Calculated properties

Formula	Symmetry	Functional	Result
MnZrO3	R-3	r2SCAN+U	EFG tensor eigenvalue V_zz for Mn 1.80 ×10²¹ V/m²; Mn-site field-gradient asymmetry parameter 0.00; unsigned quadrupole coupling constant (QCC) of Mn 14.3 MHz; highest pure quadrupole resonance frequency of manganese 4.30 MHz; EFG tensor eigenvalue V_zz for Zr 6.92 ×10²¹ V/m²; Zr-site field-gradient asymmetry parameter 0.00
YAg2Ge2	I4/mmm	DFT (r2SCAN)	EFG tensor eigenvalue V_zz for Y 2.22 ×10²¹ V/m²; Y-site field-gradient asymmetry parameter 0.00; EFG tensor eigenvalue V_zz for Ag -3.10 ×10²¹ V/m²; Ag-site field-gradient asymmetry parameter 0.00; EFG tensor eigenvalue V_zz for Ge 4.70 ×10²¹ V/m²; Ge-site field-gradient asymmetry parameter 0.00
YPd2Ag	P4/mmm	DFT (r2SCAN)	EFG tensor eigenvalue V_zz for Y -0.07 ×10²¹ V/m²; Y-site field-gradient asymmetry parameter 0.00; EFG tensor eigenvalue V_zz for Pd -9.87 ×10²¹ V/m²; Pd-site field-gradient asymmetry parameter 0.00; unsigned quadrupole coupling constant (QCC) of Pd 158 MHz; highest pure quadrupole resonance frequency of palladium 47.3 MHz
Bi2CuTiS5	Cmc21	r2SCAN+rVV10	EFG tensor eigenvalue V_zz for Cu 4.83 ×10²¹ V/m²; Cu-site field-gradient asymmetry parameter 0.27; unsigned quadrupole coupling constant (QCC) of Cu 25.7 MHz; highest pure quadrupole resonance frequency of copper 13.0 MHz; EFG tensor eigenvalue V_zz for Ti -1.49 ×10²¹ V/m²; Ti-site field-gradient asymmetry parameter 0.44